Computed values

Within DFT-HSE06, a defect pair of lanthanum-site calcium and hydrogen in an interstitial position in rhombohedral LaAlO3 (R-3c) (most favourable atomic arrangement for each defect charge) (remark: rough, as the host's stress is far from linear; the pair may not be bound; it may have changed its form; not checked against measurements) is found to have a change in formation energy at -2% biaxial strain in the (001) plane (charge -2, Fermi level at the valence band top) of 92 meV and a change in formation energy at +1% strain under uniaxial stress along [100] in the most favourable orientation (charge -2, Fermi level at the valence band top) of -149 meV.